DFT results

At the GGA-PBEsol level, As on Ga's site in β-Ga2O3 (C2/m) (octahedral Ga site, charge +2) shows a distance from As to each of its 5th through 6th closest O neighbors of 1.92 angstrom and a k_stretch(As–O) for the 5th–6th nearest O of 3.5 eV/Å².